Computed values

| Compound | Symmetry | Case | Method | Remark | Conduction band minimum below the vacuum level [eV] |
|---|---|---|---|---|---|
| TlF | Pmmn | (010) surface, 8.9 Å film | WC | - | 2.3 |
| monoclinic BiSbSeTe2 | Cm | free-standing 2D crystal, 2 layers | rVV10 | doubtful | 4.8 |
| Hg2ZnSeTe2 | Cm | (010) surface, 8.8 Å film | DFT-r2SCAN | - | 4.2 |
| Cd2Hg3Te5 | Imm2 | (100) surface, 6.9 Å film | DFT-r2SCAN | - | 3.9 |